First-principles data

Q: What does PBE0 give for KLaTi₂O₆ (space group Amm2)?
A: The calculated bandgap is 4.14 eV.

Task: estimate the DFT-LDA result for aluminum oxide (space group R3̄).
Answer: calculated bandgap 5.75 eV
In experiments on Al2O3 (α, R-3c), the band gap is 8.8 eV (direct).

Q: What does r2SCAN meta-GGA give for HfZr₃O₈ (space group C2/c)?
A: The calculated bandgap is 4.69 eV.

Task: estimate the DFT (PBEsol) result for Hf₂WTaO₈ (space group Cmmm).
Answer: calculated bandgap 0.00 eV